First-principles data

| compound | functional | remark | insulator density [g/cm3] | ε$_{inf}$ (insulator) |
|---|---|---|---|---|
| amorphous Al0.9In0.1O0.91N0.39 on 4H-SiC | r2SCAN | a learned potential made the glass | 3.40 | 3.40 |
| GaN/a-Al$_2$O$_3$ interface | r2SCAN | a learned potential made the glass | 2.84 | 2.61 |
| GaN/a-AlGaO$_3$ interface | r2SCAN | a learned potential made the glass | 3.89 | 2.94 |
| 4H-SiC/a-SrTiO$_3$ interface | r2SCAN | a learned potential made the glass | 3.83 | 3.48 |
| 4H-SiC/a-Ba$_{0.6}$Nd$_{0.4}$O$_{1.2}$ interface | r2SCAN | a learned potential made the glass | 5.57 | 3.71 |
| 4H-SiC/a-Y$_{0.6}$Si$_{0.4}$O$_{1.24}$N$_{0.31}$ interface | r2SCAN | a learned potential made the glass | 4.16 | 3.52 |
| 4H-SiC/a-Si$_2$Y$_2$O$_7$ interface | r2SCAN | a learned potential made the glass | 3.71 | 2.92 |
| GaN/a-Hf$_2$Sc$_2$O$_7$ interface | r2SCAN | a learned potential made the glass | 6.48 | 4.06 |
| GaN/a-LaO$_{1.09}$N$_{0.27}$ interface | r2SCAN | a learned potential made the glass | 5.85 | 4.74 |
| 4H-SiC/a-AlN interface | r2SCAN | a learned potential made the glass | 2.82 | 4.18 |
| amorphous Si0.6Y0.4O1.54N0.17 on 4H-SiC | r2SCAN | a learned potential made the glass | 3.48 | 2.92 |
| GaN/a-Sc$_2$O$_3$ interface | r2SCAN | a learned potential made the glass | 3.46 | 4.00 |